SrLaVO₄ (space group Cmmm) by PBEsol → magnetic moment per atom 0.3 Bohr magnetons per atom
Ti₃Co₂Cu₂ (space group I4/mmm) by WC (remark: doubtful: it includes the strain energy of another functional's geometry) → ΔHf -0.2 eV atom⁻¹
ScWF₆ (space group Fm-3m) by r²SCAN → νH 0.376
HfAgSi₂ (space group P4/nmm), on the lattice of HfCuSi2 by HISS → B0 198 GPa
Zn4MnSe4Te (space group I-4) by TM (remark: doubtful: it includes the strain energy of another functional's geometry) → ΔHf -0.5 eV atom⁻¹
Ba₃Sr₃Cr₅O₁₅ (space group P1) by PBE+U → ΔHf -2.7 eV atom⁻¹
CsPbBr₃ (cesium lead bromide) (space group Cmcm) by revPBE0 → computed band-gap energy 4.4 eV
Pb₂HfTiO₆ (space group P4/mmm) by DD-RSH-CAM → absorption edge at α = 10 μm⁻¹ 4.652 eV, optical reflectivity at a wavelength of 589 nm 17.59 %, RI at 589 nm 2.445, Im(ñ) at 589 nm 0.000, RI at 193 nm 2.871, Im(ñ) at 193 nm 1.266